Simulation summary

Calculations on high-temperature clinoenstatite (magnesium metasilicate) [C2/c] with PBE yield a modulus of rigidity (G) of 66.4 GPa and a modulus of elasticity of 160 GPa. Experimentally, MgSiO3 (orthorhombic perovskite, Pnma) has a shear modulus of 184 GPa. Experimentally, MgSiO3 (phase not stated) has a Young's modulus of 90 GPa (ceramic).

Calculations on SrThAs2 [R-3m] with HSE06 yield a theoretical minimum direct band gap of 1.17 eV.

With PBE, we obtain for V3N2 [R-3] a modulus of rigidity (G) of 138.6 GPa and a modulus of elasticity of 351 GPa.

With r²SCAN+U, we obtain for Cs2FeCl6 [Fm-3m] a volume of 29.9 Å3/atom.

Calculations on Fe3CoBe2 [Fmm2] with r2SCAN yield a formation energy from the elements of -0.08 eV atom⁻¹.

With r2SCAN, we obtain for ScVAl4 [F-43m] (spin-restricted) a bulk modulus B_0 of 113 GPa.

With r2SCAN, we obtain for Cs2SrMgH6 [Fm-3m] a formation energy from the elements of -0.40 eV atom⁻¹.

Calculations on KV3O6(SeO3)2 [P6_3] with r²SCAN+rVV10 yield a crystal density of 3.71 g cm⁻³, a formation energy ΔE_cp relative to the most competing phases of -13 meV atom⁻¹ and a cohesive energy per atom of 5.05 eV atom⁻¹.